Computed values

bare anatase TiO2(001), recoil ejection of O from the surface, kick along the outward normal to the O atom, which has 2 O-Ti bonds to the surface and lies 0.01 Å below the highest atom, 1.28 nm² cell at 0 K, one trajectory after a recoil of 10.17 eV
functional: r2SCAN molecular dynamics
O height change z(59.25 fs) − z(0): 3.56 Å
O height change z(73.99 fs) − z(0): 4.01 Å